Simulation summary

Experiment gives ZnGeAs2 (I-42d) a thermal conductivity of 0.114 W/(cm K) (chalcopyrite). Boltzmann equation in PET-MAD, on a structure that the potential relaxed and DFT didn't predicts that ZnGeAs2 (space group I-42d, #122) (temperature: 300) has an average κL at 300 K (MLIP, BTE) of 21.45 W/mK, a phonon thermal conductivity in the direction of highest conductivity at 300 K from Boltzmann transport calculations with an ML potential of 21.47 W/mK, a LTC in the most thermally resistive direction at 300 K from the phonon Boltzmann equation with MLIP force constants of 21.44 W/mK, a ratio of maximum to minimum directional lattice thermal conductivity at 300 K from the Boltzmann transport equation with a machine learning interatomic potential of 1.00, an average isotopically pure lattice thermal conductivity at 300 K (BTE, machine-learning potential) of 22.28 W/mK and a mean relative phonon linewidth at 300 K (BTE, machine-learning potential) of 0.61 %.
strained cells' stresses (r2SCAN+rVV10) gives Sn3LaKTe5 (space group R3m, #160) (temperature: 600, bands: hse06, carriers: electrons, doping: 19) an AMSET input longitudinal modulus of 60 GPa.
DFT-PBEsol gives Pb5GaIn2Tl2 (space group P4/mmm, #123) a net magnetization of 0.00 Bohr magnetons per atom.
DFT (r2SCAN) gives the (110) surface plane of VRu2Si (space group P4/mmm, #123) a surface energy σ of 2.13 J/m2.
DFT (r2SCAN) gives BeZnSiO4 (space group R3, #146) a theoretical density of 3.78 g/cm³ and an atomization energy per atom of 5.68 eV atom⁻¹.
strained cells' levels (r2SCAN, without spin-orbit coupling) gives beta-As2Te3 (temperature: 600, bands: hse06, carriers: electrons, doping: 19) a CBM deformation potential E_def of 3.1 eV.
r2SCAN+rVV10 predicts that monoclinic ZrO2 (space group P21/c) has a net magnetization of 0.00 Bohr magnetons per atom.
In experiments on Li2O (Fm-3m), the density is 2.013 g/cm³ (given as specific gravity). In experiments on Li2O (antifluorite, Fm-3m), the cohesive energy is 279.5 kcal/mol. DFT (r2SCAN) gives Li2O (space group I41/amd) a theoretical density of 1.55 g/cm³, an energy relative to competing phases of 100 meV per atom and an atomization energy per atom of 3.88 eV atom⁻¹.
Boltzmann equation in r2SCAN gives rhombohedral YOF (temperature: 300, grain: 20) a BTE-calculated mean phonon thermal conductivity κph at 300 K using the r²SCAN functional of 7.60 W/mK, a r2SCAN BTE phonon thermal conductivity κph in the direction of poorest heat conduction at 300 K of 5.86 W/mK, a highest-to-lowest directional ratio of lattice thermal conductivity κl at 300 K obtained by solving the BTE with r2SCAN force constants of 1.45, an average relative linewidth ⟨Γ/ω⟩ at 300 K from the r2SCAN phonon Boltzmann equation of 2.60 %, a ratio of coherence conductivity κc to total lattice thermal conductivity κL at 300 K (BTE with the r2SCAN functional) of 5.00 % and a direction-averaged κL (r2SCAN, 300 K, 20 nm grains) of 3.9 W/mK.
DFT (r2SCAN) gives BaNb2O6 (space group Pbcn) a net magnetization of 0.00 Bohr magnetons per atom.
DFT (r2SCAN) gives HfRuP (space group Pnma) a net magnetization of 0.00 Bohr magnetons per atom.
DFT (r2SCAN) gives Mn2TiB4 (space group Immm, #71) a formation energy of -0.72 eV atom⁻¹.
DFT (r2SCAN) gives the (231) surface plane of Al4Ti (space group I4/m, #87) a surface energy σ of 1.32 J/m2.
r2SCAN+rVV10 predicts that BiLiTe2 (space group Fdd2, #43) (remark: without LO-TO splitting) has a maximum zone-center phonon frequency (no LO-TO splitting) of 176 cm⁻¹.
DFT (r2SCAN) gives the (01-12) surface of BaSn(BO3)2 (space group R-3) a surface energy σ of 0.83 J/m2.
DFT (r2SCAN) gives Al9Co2Sr (space group Cmc2_1, #36) a r2SCAN plasma frequency of 2.23 eV, a r2SCAN square-wire resistivity ρ (w = 8 nm, T = 300 K) of 123.8 μΩ·cm, a ρph(77 K) from Ziman's formula with r2SCAN of 13.06 μΩ·cm, a r2SCAN Drude scattering time τ at 300 K of 9.5 fs, a r2SCAN phonon-limited TCR at 300 K of 0.381 % per K and a maximum-to-minimum directional resistivity ratio from the r²SCAN functional of 1.28.
r2SCANh gives KCuSb2Te4 (space group R3m) a mean atomic volume of 32.0 Å³/atom.
AMSET without the carriers' screening of phonons (r2SCAN's bands fitted to HSE06's, with spin-orbit coupling) gives SnZnAsP (space group I2_12_12_1, #24) a S (AMSET, p = 10¹⁹ cm⁻³, T = 600 K) of 377 μV K⁻¹, a polar optical phonon scattering rate of holes in the pure crystal at 600 K of 31.3 per ps, a polar optical phonon (POP) fraction of intrinsic hole scattering at 600 K of 89 % and a p-type conductivity at p = 10¹⁹ cm⁻³ and 600 K (AMSET) of 119 S/cm.
Boltzmann equation in PBEsol predicts that AlKO2 (space group Pna2_1, #33) (temperature: 300) has a PBEsol-BTE ⟨κ_lat⟩ at 300 K of 2.29 W/mK, a smallest eigenvalue of κ_lat (PBEsol, phonon BTE, T = 300 K) of 2.05 W/mK, a ratio of κph in the most conductive direction to that in the least conductive (300 K, Boltzmann equation, PBEsol) of 1.24, a mean relative phonon linewidth at 300 K (BTE, PBEsol) of 5.41 % and a fraction of lattice thermal conductivity due to wave-like tunneling at 300 K from the Boltzmann transport equation with PBEsol of 30.73 %.
G₀W₀@r2SCAN, before the exciton predicts that TiBaO3 (space group Amm2, #38) has a calculated G₀W₀ quasiparticle gap (excitonic effects neglected) of 4.02 eV.
HSE06 with spin-orbit coupling gives α-CF4 (space group C2/c, #15) a HSE06 spin splitting at the conduction band minimum of 0.000 meV, a HSE06 band gap including spin-orbit coupling of 11.73 eV, a VB-edge spin splitting Δv from HSE06 of 0.000 meV, a VBM k-linear spin-splitting strength (HSE06+SOC) of 0.00 eV Å, a linear-in-k spin-splitting parameter of the conduction band edge from HSE06 of 0.00 eV Å and a HSE06 lowest direct band gap minus fundamental band gap, both including spin–orbit coupling of 0.06 eV.
DFT (r2SCAN) predicts that α-TbB3O6 (remark: 4f moments left out) has a net magnetization of 0.00 Bohr magnetons per atom.
r2SCAN+rVV10 predicts that Cs2MgGeTe4 (space group Fddd) has a phonon thermal conductivity κph in the direction where it is highest, from the Boltzmann equation with r2SCAN at 300 K of 0.64 W/mK.
hybrid DFT (HSE06) gives In4SeS3 (space group Cc, #9) a calculated smallest direct band-gap energy Eg,dir of 2.37 eV.